Simulation summary

- YZrAs, (100)-oriented slab, thickness ≈ 8 Å, indices referred to the ordered cell: r2SCAN E_vac − E_F 3.59 eV
- Y7AuO12 in C2/c, far configuration: PBE0 (remark: doubtful: it includes the strain energy of another functional's geometry) pair association energy (negative favors association) 0.006 eV